Calculated properties

Q: What does r²SCAN+SOC give for Mg2Y2Rh4SnSi3 (space group P1)?
A: The density of states within about 0.4 eV of the Fermi level is 0.422 states/eV per atom.

Task: estimate the r²SCAN result for AuIn (space group Pnma) (+3.6% uniaxial strain along [100]).
Answer: longest distance from Au to its first shell of neighbours 2.938 Å and mean transverse strain -1.563 %